When triclinic Mn₂CoKO₆ (P1̄) is calculated with r²SCAN+U, the bulk modulus B0 is 120 GPa.
We ran r²SCAN+U on NiMnIn2O6 (P21/c) and found that its bulk modulus B0 is 194 GPa.
We ran DFT (r2SCAN) on Cs3KRe2N6 (Aem2) and found that its bulk modulus B0 is 28 GPa.
We ran DFT (r2SCAN) on cubic AlCuCoTa (F4̄3m) and found that its bulk modulus B0 is 191 GPa.
When Cs3RbSiTe4 (P-43n) (no spin) is calculated with r²SCAN+rVV10, the bulk modulus B0 is 14 GPa.
When tetragonal Bi₂Nb₆O (P4̄m2) is calculated with r²SCAN+rVV10, the bulk modulus B0 is 170 GPa.
When MgGeSe3 (C2/m) is calculated with DFT (r2SCAN), the bulk modulus B0 is 46 GPa.
When tetragonal Cu₄MgAs₂ (P4₂/mnm) is calculated with DFT (PBEsol), the bulk modulus B0 is 106 GPa.
We ran DFT (r2SCAN) on orthorhombic Ca₃As₂F₄ (Pmm2) and found that its bulk modulus B0 is 71 GPa.
We ran r²SCAN+rVV10 on triclinic CaGe₅P₆Se₁₈ (P1) and found that its bulk modulus B0 is 23 GPa.
We ran DFT (r2SCAN) on tetragonal Cu₅Pd₄ (I4/mmm) and found that its bulk modulus B0 is 172 GPa.
When hexagonal TcScC₂ (P6₃/mmc) is calculated with DFT (r2SCAN), the bulk modulus B0 is 269 GPa.
When tetragonal phosphorus oxynitride (P4₁) is calculated with DFT (r2SCAN), the bulk modulus B0 is 45 GPa. As measured, PON (cristobalite-type, I-42d) has a bulk modulus of 83 GPa (298 K, nonhydrostatic compression, Birch-Murnaghan fit spanning a subtle transition at 12-20 GPa, synchrotron X-ray diffraction).
When 1T-titanium diselenide is calculated with r²SCAN+D4, the bulk modulus B0 is 33 GPa.
We ran DFT (r2SCAN) on orthorhombic Lu₂Pb₆O₉ (Cccm) and found that its bulk modulus B0 is 37 GPa.
When monoclinic ordered Sn₀.₅Ge₀.₅Te (P2₁/m) is calculated with r²SCAN+rVV10, the bulk modulus B0 is 25 GPa.